Compound & System & Method & Remark & C_Q (e²qQ/h) of ¹¹⁵In [MHz] \\
\hline
amorphous InGaZnO$_{4}$ & In atom (bonded to 7 O; to 6 O without the defect; 3.73 Å from the defect) at an O vacancy holding two H (charge 0; as two H on metals; the missing O was bonded to 1 In and 2 Ga; nearest metals Ga at 2.0 Å, Ga at 2.0 Å, In at 2.4 Å, Zn at 2.9 Å and Zn at 3.0 Å) & LAK on r2SCAN geometries & such values missed their lab check, which had only other elements; a learned potential made the glass & 92 \\